Formula, System, Method, Remark, Result
H₂O* + I* → HI* + OH* on the Si-terminated (10-11) surface of hexagonal MoSi₂, -, harmonic transition-state theory on rev-vdW-DF2, this method missed its lab check on barriers; the surface itself rearranges, log10 of the forward rate constant in site⁻¹ s⁻¹ at 200 °C and unit coverages 6.0; log10 of the forward rate constant in site⁻¹ s⁻¹ at 300 °C and unit coverages 7.1; log10 of the forward rate constant in site⁻¹ s⁻¹ at 400 °C and unit coverages 7.9
the reaction Si(CH3)(OC(CH3)(CHC(CH3)(O)))* → acac* + SiCH3* on Mo(110), acac: acetylacetonate, harmonic transition-state theory on optB88-vdW//rev-vdW-DF2, the same calculation in rev-vdW-DF2 missed its lab check on barriers, "decadic logarithm of the forward rate coefficient in s⁻¹ at 200 °C 12.6; decadic logarithm of the forward rate coefficient in s⁻¹ at 300 °C 12.7; decadic logarithm of the forward rate coefficient in s⁻¹ at 400 °C 12.7; common logarithm of the rate constant of the back reaction in s⁻¹ per site, at 300 °C and unit coverages 5.2"
the reactant complex of the gas-phase protolysis Al(CH3)3 + N2H4 → Al(NH2NH)(CH3)2 + CH4, singlet, r2SCAN-D4//ωB97X-D3(BJ), not checked against measurements, relative enthalpy at 298 K (vs. separated reactants) -107.0 kJ/mol
"amorphous multicomponent oxide with In, Ga and Zn cations in a mole ratio of 4:1:1", "O atom (of a hydroxyl; neighbours In at 2.16 Å (which has 6 O), Zn at 2.21 Å (5 O), In at 2.40 Å (5 O); H at 1.002 Å; 1.0 Å from the defect) at interstitial H (charge -1; as a hydroxyl; nearest metals In at 2.6 Å, In at 2.6 Å, Zn at 2.7 Å, In at 2.8 Å and In at 2.8 Å)", DFT (r2SCAN), "not checked against measurements; a learned potential made the glass; metals trap two of the electrons, and in HSE06 such forms are almost never as stable as charge +1; without the cell's charged background, about 0.2 eV higher per unit of positive charge; with the core hole its sign may differ", "initial-state O 1s core-level binding energy shift relative to the O average in the defect-free film 0.11 eV; O 1s binding energy shift in the initial-state approximation, relative to the same atom without the defect 0.13 eV"
"amorphous MoO₃ slab with a surface OH density of 4.1 per nm², modeling the native oxide on molybdenum", "reaction O-H* + MoO2Cl2 → O-MoO2Cl* + HCl at a full inhibitor layer of (dimethylamino)trimethylsilane (bound by SiMe3(NMe2) + H* → SiC3H9* + C2H7N; 2.7 per nm²), less one molecule per cell,, surface cell area 1.46 nm², p = 10 Pa", transition-state theory on r2SCAN+rVV10, "not checked against measurements; a structure isn't fully relaxed; from a constrained structure, not a true saddle; one patch of a glass that a learned potential made; with estimated vibrations", "log10 of the site-normalized net reaction rate in s⁻¹ at 250 °C, with competing channels neglected 0.9; log10 of the site-normalized net reaction rate in s⁻¹ at 400 °C, with competing channels neglected 0.6; log10 of the site-normalized net reaction rate in s⁻¹ at 550 °C, with competing channels neglected 0.4"
Al segregated at the fcc Cu Σ5 (210)[001] symmetric tilt GB, "Cu-site substitution, solute areal density 7.0 nm⁻²", r2SCAN + Landauer transport, this method missed its lab check on pure metals' clean boundaries; may not be converged, RA_doped − RA_clean 0.064 fΩ m²; specific resistance 0.205 fΩ m²; mean probability of electron backscattering at the interface 19.2 %; Landauer conductance per unit area 0.9348 ×10¹⁵ S/m²
"Si₀.₅Ge₀.₅(100)-(2×1), one H per dimer atom, with 1.6 H per nm² then replaced by F", "reaction H(surface) + HF(g) → F(surface) + H2(g), cell area 1.23 nm²", RPBE//r2SCAN+rVV10, r2SCAN+rVV10 missed its lab check on metals; one random arrangement of the alloy, "coverage-averaged reaction energy, 0 → this coverage -0.86 eV; average reaction energy from 0.8 per nm² to this coverage -0.87 eV"
"O-precovered (13.7 nm⁻²), Al-terminated θ-CuAl₂(001) with adsorbed HI", A = 1.46 nm², optB88-vdW//rev-vdW-DF2, the same calculation in rev-vdW-DF2 missed its lab check on clean surfaces; the surface itself rearranges; the layer rearranges into a lower form than its reference; an adsorbed state may be short-lived; the layer has a lower arrangement that the search missed; may include a further rebuilding of the surface; it binds differently on the clean surface, weakening of adsorption relative to the clean surface (positive if weaker) 0.51 eV